First-principles data

At the r2SCAN+rVV10 level, the etch step Cl2(g) → Cl (held as an anion, near the surface but with no covalent bond to it) + Cl (on the site's own Si and its neighbour Si), with the surface's Si-Si (the named bond) parted (the first reaction of Cl2 near the Si-Si dimer bond of (*Si)2(*SiCl)SiCl; biaxially strained by -2%) on Si(100)-(2×1), with one Cl on each dimer atom (1.14 nm² cell) (remark: this method missed its lab check on barriers; another bond may react more easily) shows an E_a (from the adsorbed state) of 0.72 eV, a transition-state energy relative to the separated reactants of 0.54 eV, an E_a,rev of 0.61 eV and an E_a,overall (largest value of later-state energy minus earlier-state energy) of 0.72 eV.